Formula, Symmetry, Case, Theory, Result
gaseous Al(OEt)2⁺, -, "singlet, rearranged, cation of: diethoxoaluminium", ωB97X-D3(BJ), minimum interatomic separation between Al and O 1.612 Å
gaseous AlO(OH), -, name: hydroxooxoaluminium, ωB97X-D3(BJ), shortest center-to-ligand Al-O distance 1.594 Å; longest center-to-ligand Al–O distance 1.667 Å; O–Al–O valence angle 178 °
gaseous Al(OAc)2, -, name: bis(acetato)aluminium, ωB97X-D3(BJ), shortest center-to-ligand Al-O distance 1.897 Å; longest center-to-ligand Al–O distance 1.988 Å; min ∠O-Al-O 68 °; maximum O-Al-O angle 152 °
rhombohedral Al2O3, No. 167, "corundum prototype, shear system (0001)[2-1-10], all other strains free to relax", r²SCAN, min. Al-O distance at max. stress (neighbors defined at zero strain) 1.8 Å; longest Al-O distance at maximum stress among pairs that are neighbours in the undeformed lattice 2.37 Å
gaseous Al(OH)3⁺, -, "doublet, cation of: trihydroxoaluminium", ωB97X-D3(BJ), shortest center-to-ligand Al-O distance 1.617 Å; longest center-to-ligand Al–O distance 1.735 Å; min ∠O-Al-O 82 °; maximum O-Al-O angle 143 °
gaseous Al(OAc), -, name: (acetato)aluminium, ωB97X-D3(BJ), shortest center-to-ligand Al-O distance 2.001 Å; longest center-to-ligand Al–O distance 2.006 Å; O–Al–O valence angle 66 °